Simulation summary

Formula & System & Method & Remark & Average Born effective charge of O along the a axis [e] & Mean Born effective charge Z*$_{bb}$ of O [e] & Mean O Born charge Z* parallel to the c axis [e] \\
\hline
perovskite SrTiO$_{3}$ supercell of 8 formula units with 1 Ti replaced by Sr and 1 O removed & lowest arrangement found, stress-free, space group P1, pseudocubic axes a ≤ b ≤ c & PBEsol on r2SCAN+rVV10 geometries & not checked against measurements & -2.81 & -2.82 & -2.74 \\